First-principles data

SiH3N(CH3)2 adsorbed on Si-terminated IrSi(011) (axes b < a < c) precovered with 3.8 N(CH3)2 per nm² (1.57 nm² cell) was studied in rev-vdW-DF2 (remark: the layer rearranges into a higher form than its reference, and a lower one may exist; it may split as it lands), where its nearest-neighbour N_ads–Si_surf distance equals 2.01 Å, its intramolecular C–N bond length of the adsorbed species equals 1.49 Å, its intramolecular N–Si bond length of the adsorbed species equals 1.83 Å and its maximum Si-H bond length within the adsorbate equals 1.50 Å.